First-principles data

Within r²SCAN, La2PH2I in P-3m1 is found to have an electron effective mass for density of states calculations of 2.3 m_e, a CB effective density of states at 300 K of 8.5e+19 cm^-3, an energy separation to the next conduction band of 1.03 eV, a hole mass of 0.47 m_e, an effective hole mass for density of states calculations of 1.2 m_e and a valence band effective density of states N_v at 300 K of 3.3e+19 cm^-3.